Simulation summary

- Co2Ni3Si10 in I4/mmm: DFT-r2SCAN lattice parameter a 3.773 Å, c-axis lattice parameter 26.69 Å, D_calc 5.025 g/cm³, mean distance to the closest neighbouring atom 2.298 Å
- MoS8TaW2 in Pmm2, no. 25, under uniaxial strain of +0.8% in the [100] direction: PBE+D3(BJ) lattice parameter a 3.218 Å, unit cell dimension b 11.97 Å, c-axis lattice parameter 5.525 Å, D_calc 7.030 g/cm³, mean distance to the closest neighbouring atom 2.413 Å, d_min(W–first shell) 2.404 Å
- Pt3Sn2Zn3 in P-6m2, no. 187, (0001) plane strained biaxially by -1.5%: DFT-PBEsol strain energy per atom 3.461 meV per atom, half-trace of the in-plane stress tensor (compression negative) -2.022 GPa
- B2 AlSc in Pm-3m, no. 221: DFT-PBEsol K_0 82 GPa